GGA-PBEsol predicts that neutral antisite Sb on the Br sublattice (Sb_Br) in CsSrSbBr₆ (space group P312) (27-atom cell) has a total spin magnetic moment of the cell of 1.999 μB and a largest local magnetic moment (spin contribution) of 0.657 μB.

GGA-PBEsol predicts that a substitutional Pd impurity at the Ag site (Pd_Ag) in Co-Ag compound CoAg (space group P3̄m1) (1 in 18) has a density of states within about 0.4 eV of the Fermi energy of 0.708 states/eV per atom, a spin polarization around the Fermi energy of -54.63 %, a total spin magnetic moment of the cell of 31.02 μB and a largest local magnetic moment (spin contribution) of 1.805 μB.

r²SCAN gives Sn₃TeSe₃(100) (space group P2₁/m) (8.8 Å film) a density of states within about 0.2 eV of the Fermi energy of 0.296 states/eV per atom.

optB88-vdW predicts that a substitutional Se impurity at the Te site (Se_Te) (site 2 of 2) in Y₃SnTe₂ (yttrium tin telluride) (space group C2/c) (1 in 12) (remark: doubtful: it includes the strain energy of another functional's geometry) has a substitutional energy of -0.60 eV.

GGA-PBEsol gives the (110) surface of Ti-Ru-Ni-Al compound TiRu₂Ni₃Al₄ (space group P4mm) (4.2 Å film) a surface energy of 2.12 J/m².

HSE gives the Co-Pt-Rh compound CoPt₂Rh₁₂ (space group I4/m) a calculated band gap Eg of 0.00 eV.

HSE gives a slab cut parallel to the (001) plane of Zr₃Se₄ (zirconium selenide) (about 12 Å thick, with Te for the outermost Se) a density of states within about 0.2 eV of the Fermi energy of 0.264 states/eV per atom.

r²SCAN predicts that a neutral La vacancy in La2NiZnO6 (space group C2/m) (40-atom cell) has a largest local magnetic moment (spin contribution) of 0.499 μB.